| Compound | System | Functional | Remark | Result |
|---|---|---|---|---|
| free-standing wurtzite (P6_3mc) ZnO(0001) slab with 3 cation layers | 2 H⁺ on the negative surface balanced by as many OH⁻ on the positive surface, adsorbed in a 36 Å² (2×2) cell | r²SCAN+rVV10 | not checked against measurements | surface stress f along the 6.46 Å cell axis (f > 0 for tension) 0.82 N/m; surface stress τ transverse to the 6.46 Å unit-cell edge (τ > 0 tensile) 0.85 N/m; surface shear stress magnitude along the 6.46 Å cell vector 0.09 N/m |
| adsorbate-free Cu (111) facet | C atom (bonded to 3 F, and to Cu of the surface) of intact adsorbed CF3, at a coverage of 1.14/nm² | PBEsol ΔSCF on r²SCAN+rVV10 geometries | its lab check passed, but had no case like this | C 1s BE (vs. EF, one-point calibration to experiment) 289.04 eV |
| GaN | Oᵢ, charge -2, atom: N with 4 Ga at 1.88 to 2.02 Å, 2.5 Å from the defect | HSE06 ΔSCF on r²SCAN geometries | such values missed their lab check | ΔBE(N 1s) vs. defect-free bulk -1.52 eV |
| TaCl₅ adsorbed on the clean β-Ga₂O₃(010) surface | coverage 0.73 per nm², reacted: split into TaCl4 (on Ga and O) and Cl (on Ga), 1 Ta-Cl bond opened | RPBE-D3//r²SCAN+rVV10 | not checked against measurements; the surface is metastable, as it has a lower form; other products may be lower | adsorption energy of the reacted state relative to the gas-phase molecule (negative if exothermic) -4.12 eV |
| gaseous Mo(EtCp)(CO) | name: carbonyl(ethylcyclopentadienyl)molybdenum | binary-encounter-Bethe (BEB) theory on Hartree-Fock orbitals with an ωB97M-V threshold | not checked against measurements; Hartree-Fock's electronic state may differ from DFT's | total electron-impact ionization cross section at 8 eV 0.491 Å²; total electron-impact ionization cross section at 10 eV 1.41 Å²; total electron-impact ionization cross section at 12 eV 2.86 Å²; total electron-impact ionization cross section at 15 eV 5.09 Å²; total electron-impact ionization cross section at 20 eV 9.93 Å²; total electron-impact ionization cross section at 30 eV 17.2 Å² |
| amorphous multicomponent oxide with In, Ga and Zn cations in a mole ratio of 5:1:3 | Zn atom (neighbours O at 1.95, 1.98, 2.00 and 2.01 Å; H at 1.79 Å; nearest metal Ga at 2.84 Å; 1.79 Å from the defect) at interstitial H (charge 0; as H on metal; nearest metals Zn at 1.8 Å, In at 2.0 Å, In at 2.7 Å, Zn at 2.9 Å and Zn at 3.6 Å) | HSE06 on r²SCAN geometries | a learned potential made the glass; the structure isn't a minimum in HSE06; this form is never the stable one in HSE06 | s-orbital spin population in the atom's PAW sphere -0.012 electrons; atomic p spin population (PAW sphere) -0.006 electrons; spin-up minus spin-down d occupation in the atom's PAW sphere 0.068 electrons |
| clean (101) surface of anatase TiO₂ | etch step *TiF2 + HF(g) → *TiF2-F + H (on 1 O) (HF splitting its H-F bond; once the site has reacted with 2 HF), periodic surface cell, 1.16 nm² in area | HSE06-D3(BJ)//r²SCAN+rVV10 | not checked against measurements; a lower path may exist | intrinsic barrier from the adsorbed state 0.53 eV; ETS relative to the separated reactants -0.08 eV; reverse activation barrier, Ea,rev 0.19 eV |
| hydroxylated (1̄11) surface of monoclinic HfO₂ with 2.3 terminal and 2.3 bridging OH groups per nm² | Cl atom (bonded to Hf of the surface) of reacted SiCl2 (split into ClSi (on Hf and O) and Cl (on Hf)), at a coverage of 0.76/nm² | PBEsol ΔSCF on r²SCAN+rVV10 geometries | not checked against measurements; other products may be lower | Cl 2p3/2 core-level shift with respect to Si-bound Cl in gaseous SiCl₂ -3.20 eV |
| the gas-phase dissociation WF2Cl2⁺ → WF2Cl⁺ + Cl | - | ωB97M-V//ωB97X-D3(BJ) | not checked against measurements; a ground state's spin is unsure | fragmentation energy at 0 K 3.84 eV |
| Th at the Ir(111)/TaN(0001) coincidence interface with Ta-terminated WC-type TaN | one solute per 1.02 nm² of interface, lattice-matched at 16:13 surface cells with a 13.9° twist, mismatch strain of 2.7% and 2.7% taken up by TaN | r2SCAN | not checked against measurements; an idealized interface, with no sites tried inside the TaN | ΔE_seg for the most stable segregation site, bulk Ir substitutional reference (negative = attractive) -0.65 eV |
| Σ17 (410)/[001] symmetrical tilt boundary in FCC Ir | - | r2SCAN | - | largest interstitial site radius, taken to the nearest atomic centre rather than the atom's surface 2.38 Å |
| clean RuAl(110) | F atom (bonded to Ta; F-Ta 1.88 Å) of intact adsorbed TaF5, at a coverage of 1.00/nm² | RPBE ΔSCF on r²SCAN+rVV10 geometries | its lab check passed, but had no case like this; a charge-transfer final state, so the main line may lie higher | F 1s BE (vs. EF, one-point calibration to experiment) 684.04 eV |
| gaseous Hf(GeH3)Cl3⁻ | doublet, anion of: trichloro(germyl)hafnium | ωB97X-D3(BJ) | - | θ_max(Cl–Hf–Ge) 131 deg |
| am-InGaZnO₄ | Zn atom (neighbours O at 1.92, 2.00 and 2.08 Å; H at 1.69 Å; nearest metal Ga at 2.99 Å; 1.69 Å from the defect) at an O vacancy holding two H (charge 0; as two H on metals; the missing O was bonded to 1 Ga and 2 Zn; nearest metals Zn at 1.5 Å, Zn at 2.7 Å, Zn at 2.8 Å, Zn at 3.5 Å and Ga at 3.5 Å) | HSE06 on r²SCAN geometries | such values missed their lab check; a learned potential made the glass; the structure isn't a minimum in HSE06; includes a lasting rearrangement of the glass | ⁶⁷Zn quadrupolar coupling constant C_Q 20.6 MHz; asymmetry parameter of the nuclear quadrupole interaction 0.56 |
| MgCu2-type HfMo₂ | cell and coordinates from the r²SCAN meta-GGA | PBEsol + Boltzmann transport with a constant mean free path | not checked against measurements | [ρ(B) − ρ(0)]/ρ(0) (orbital, B ⊥ J, mean of three axes, Bλ = 100 T nm) 0.52 %; [ρ(B) − ρ(0)]/ρ(0) (orbital, B ⊥ J, mean of three axes, Bλ = 1000 T nm) 23 %; longitudinal orbital MR ratio [ρ(B) − ρ(0)]/ρ(0) at Bℓ = 100 T nm, three-axis mean 0.12 %; longitudinal orbital MR ratio [ρ(B) − ρ(0)]/ρ(0) at Bℓ = 1000 T nm, three-axis mean 4.0 % |
| oxygen vacancy in amorphous mixed In–Ga oxide, metal ratio In:Ga = 3:1 | 180-atom supercell, sample 3 | DD-PBE0 | a learned potential made the glass; not checked against measurements | Em (long-range, from the deepest site), q = +2 1.32 eV |